Calculated properties

We ran PBEsol on HSE06 geometries on Ag$_{Si}$ in 3C-silicon carbide (3C polytype, charge 0, spin 3/2, about Td symmetry, nucleus: C with 3 Si at 1.85 Å and 1 Ag at 2.14 Å, 2.14 Å from the atom with the most spin, mean of 4 alike) and found that its isotropic ¹³C hyperfine coupling a is 9.24 MHz, its axial ¹³C hyperfine coupling b (A∥ = a + 2b) is 10.3 MHz and its net spin on the atom (in its Voronoi cell) is 0.374 electrons. When a S$_{C}$-Al$_{C}$ pair in cubic diamond (carbon) (charge 0, spin 1/2, about Cs symmetry, nucleus: C with 4 C at 1.48 to 1.55 Å, 2.64 Å from the atom with the most spin, mean of 2 alike) is calculated with PBEsol on HSE06 geometries, the isotropic ¹³C hyperfine coupling a is 6.78 MHz, the axial ¹³C hyperfine coupling b (A∥ = a + 2b) is 2.54 MHz and the net spin on the atom (in its Voronoi cell) is 0.024 electrons.